According to DFT (r2SCAN), the point defect Li<sub>Ti</sub> in AlNTi<sub>2</sub> [P6<sub>3</sub>/mmc] has a net Bader charge of lithium of 0.86 e, a magnetic moment on the Li atom of 0 Bohr magnetons, a V<sub>rel</sub> of 0.8 Å3 and a d<sub>min</sub>(Li-N) of 2.09 Å.